With AM05, we obtain for LuNi2 Laves phase (Fd-3m) an electronic DOS in a window of about ±0.2 eV centered on the Fermi energy of 0.619 states/eV per atom. With MGGAC, we obtain for Ag2Cs4PAs (Amm2) (remark: doubtful) an electron effective mass of 0.55 m_0.